Calculated properties

1. Rh(111): Rh(CF$_{3}$C(O)CC(CF$_{3}$)O)(CO)$_{2}$* -> Rh(CO)$_{2}$* + CF$_{3}$C(O)CC(CF$_{3}$)O*: optB88-vdW//rev-vdW-DF2 (remark: the same calculation in rev-vdW-DF2 missed its lab check; the barrier may be far too high, as the path may not begin at the reactant's lowest pose) transition-state energy relative to the adsorbed reactant 0.67 eV
2. the reaction Al(CH3CH(CH2)CH3)F* → AlF* + CH3CH(CH2)CH3* on Al-terminated RuAl(100): rev-vdW-DF2 (remark: this method puts whole depositions too far uphill) reaction energy with each species adsorbed separately 0.35 eV
3. NH on Ti$_{5}$Si$_{3}$(0001) with mixed Si/Ti termination, surface cell area 1.44 nm²: rev-vdW-DF2 surface work function at 2.1 adsorbates/nm² 3.83 eV, surface work function at 4.2 adsorbates/nm² 3.45 eV, surface work function at 6.3 adsorbates/nm² 3.10 eV, surface work function at 8.3 adsorbates/nm² 2.85 eV, q$_{Bader}$ per adsorbate (average, 8.3 nm⁻²) -1.32 e, surface work function at 10.4 adsorbates/nm² 2.58 eV
4. silicon vacancy defect on the Si-terminated (111) surface of TiSi$_{2}$ (Strukturbericht C54), top atoms shifted to the lowest form found in the cut's own cell, with a the shortest axis and c the longest: RPBE + transition-state theory with r2SCAN vibrations (remark: the same calculation in r2SCAN missed its lab check on pure metals' adatoms; its lowest form is 2 × Si vacancy plus Si adatom; a lower path may exist; a lower form of the defect may exist; the path runs obliquely to this direction) log₁₀(D$_{⊥}$ / cm² s⁻¹) of the defect at 300 °C, perpendicular to [-110] -8.7, log10(δD_s / cm³ s⁻¹) at 100 °C across [-110], stoichiometric crystal -27.2, log10(δD_s / cm³ s⁻¹) at 300 °C across [-110], stoichiometric crystal -21.0, log10(δD_s / cm³ s⁻¹) at 400 °C across [-110], stoichiometric crystal -19.2